Ru(0001)-p(2×2)-O (θ = 1/4, hcp sites), S atom (bonded to O and 2 Cl) of intact adsorbed SOCl2, surface coverage 0.99 nm⁻²; RPBE ΔSCF on r2SCAN+rVV10 geometries (remark: not checked against measurements; at best metastable, as a reacted form is lower); core-level S 2p3/2 binding-energy shift (relative to S bonded to O and 2 Cl in gaseous SOCl2, after adding the adsorbate-free surface's work function): -3.53 eV
hydroxylated α-Al2O3(0001) termination with 15.3 μ-OH/nm², Al atom (in C6H14AlO2; bonded to 2 O, and to 3 O of the surface) of the adsorbed product of the step O-H* + Al(OiPr)3 → O-Al(OiPr)2* + iPrOH, surface coverage 0.73 nm⁻²; PBEsol ΔSCF on r2SCAN+rVV10 geometries (remark: not checked against measurements; the product may have lower forms); core-level Al 2p3/2 binding-energy shift (relative to Al bonded to 3 O in gaseous Al(OiPr)3): -2.02 eV
NbN in P-6m2, vacancy-assisted Bi migration, replacing niobium, with a niobium-site vacancy as its partner; RPBE on r2SCAN geometries (remark: not checked against measurements; activation energies built on it missed their lab check); migration barrier (within the (001) plane): 3.00 eV; upper bound on the migration barrier (in all three dimensions): 3.32 eV; top of the highest hop in which the guest moves (above the lowest guest-vacancy pair): 1.67 eV
transition state for the gas-phase protolysis reaction Ta(CH3O)3(OH)2 + H2O → Ta(CH3O)2(OH)3 + CH3OH, singlet pathway; ωB97X-D3(BJ); Ta-O distance (breaking bond): 2.18 Å; Ta-O Mayer bond order (breaking bond): 0.54; H-O distance (breaking bond): 1.22 Å; H-O Mayer bond order (breaking bond): 0.49; Ta-O distance (forming bond): 2.20 Å; Ta-O Mayer bond order (forming bond): 0.57
pristine AlN (10-10) facet, surface N atom (bonded to 3 Al, and to Si of the adsorbate; 0.2 Å above the adsorbate-free surface's top heavy atom) beside intact adsorbed SiH3(NMe2), surface coverage 1.08 nm⁻²; r2SCAN on r2SCAN+rVV10 geometries (remark: at best metastable, as a reacted form is lower); Bader charge of N (ground state): -2.36 e; Bader charge of N (with the core hole, counting its charge): -1.77 e
the gas-phase protolysis SiCl2(OH)2 + H2O → SiCl(OH)3 + HCl; CCSD(T)//ωB97X-D3(BJ); reaction enthalpy at 298 K: -22.7 kJ/mol
amorphous In-Zn mixed oxide with a molar In-to-Zn ratio of 1:5, O atom (neighbours Zn at 1.99 Å (which has 4 O), Zn at 2.00 Å (4 O), Zn at 2.06 Å (4 O), In at 2.08 Å (5 O)), melt-quench model no. 3, without defects, 1 eV smearing, energy calibration from the experimental ZnO peak position; LAK with a full core hole on r2SCAN geometries (remark: not checked against measurements; a learned potential made the glass); peak cross-section of the O K-edge absorption (1st of 3 peaks): 0.91 Mb; peak cross-section of the O K-edge absorption (2nd of 3 peaks): 1.11 Mb; peak cross-section of the O K-edge absorption (3rd of 3 peaks): 0.38 Mb
NiCl2(10-14), ligand transfer Cl* + Sn(acac)2 → acac* + SnCl(acac), which hands acac to a top Ni atom (originally bonded to 5 Cl), simulation cell with a 1.44 nm² cross-section parallel to the surface; ωB97M-V//r2SCAN+rVV10 (remark: r2SCAN+rVV10 missed its lab check on barriers; a lower path may exist; crowded by its periodic images; no saddle was found; the barrier may be largely the molecule's release from another site); activation barrier (from the adsorbed state): 1.37 eV
amorphous mixed oxide of indium, gallium and zinc in the atomic proportions 1:4:1, Ga atom (bonded to 4 O at 1.78 to 1.90 Å), pristine, quenched model 4; DFT-r2SCAN (remark: such values missed their lab check; a learned potential made the glass; the sign means little, as η is near 1); quadrupole coupling C_Q of ⁷¹Ga: -22.6 MHz; field-gradient asymmetry η: 0.94
alpha-quartz SiO2 in P3221, C_O–K_i, q = +1, S = 1, approximate C1 symmetry; PBEsol on HSE06 geometries (remark: such values missed their lab check; not corrected for spin contamination); zero-field splitting D (spin-spin part only): 21428 MHz; size of the zero-field splitting E (spin-spin part only): 160 MHz
an extra Re atom in amorphous Ta50N32O18, relaxed from the largest voids, mean over sites; DFT-r2SCAN (remark: this method missed its lab check; a learned potential made the glass; the glass settled further at some sites; single hops understate the barrier to diffusion); barrier of the easiest single hop: 1.51 eV; solution energy at the easiest hop's saddle (against bulk Re): 3.13 eV
polar Pca2_1 Hf0.5Zr0.5O2(001) slab between the O faces of two RuO2(100) electrodes shorted together, 8 cation planes thick, ordered alloy, rutile RuO2 strained to fit the film, abrupt single-domain model, polarization counted from cubic fluorite, with 1/2 O added for each outermost cation at its top interface, at the top electrode; LDA on r2SCAN+rVV10 geometries (remark: the same calculation in r2SCAN+rVV10 missed its lab check; sensitive to spin; includes any change in the interface's bonding); change in the electron barrier on polarization switching (pointing away from the electrode minus toward it): 0.02 eV
MgF2(110), ligand transfer F* + SiHCl(CH3)2 → H* + SiFCl(CH3)2, which hands H to a top Mg atom (originally bonded to 5 F), simulation cell with a 1.58 nm² cross-section parallel to the surface; r2SCAN+rVV10 (remark: this method missed its lab check on barriers; a lower path may exist; the barrier may be largely the molecule's release from another site; the ligand ends on another atom); overall barrier (largest rise from any state to a later one, desorption included): 1.97 eV
ligand-exchange pathway from BBr3 + SiCl4 to BBr2Cl + SiBrCl3 in the gas phase; PW6B95-D3(BJ)//ωB97X-D3(BJ) (remark: not checked against measurements); activation enthalpy at 298 K (from separated reactants, singlet path): 126.1 kJ/mol
reaction CH3OH* → CH3* + OH* on Mo(110) precovered with 2.3 (EtCp) per nm², 1.75 nm² of surface per periodic cell; rev-vdW-DF2 (remark: this method missed its lab check on clean surfaces' barriers; it binds differently on the clean surface; the clean surface's cell may differ in width); energy of the transition state less that on the clean surface, both relative to the gas: 0.45 eV
Al2Pt in Fm-3m, C1 (fluorite) structure, pulled along [100] with a hydrostatic tensile preload held at 2 GPa, other stresses relaxed, stress and strain net of the preload; DFT-r2SCAN; true tensile stress (at 1% tensile strain): 0.94 GPa; true tensile stress (at 2.5% tensile strain): 2.27 GPa; true tensile stress (at 5% tensile strain): 4.37 GPa; true tensile stress (at 7.5% tensile strain): 6.30 GPa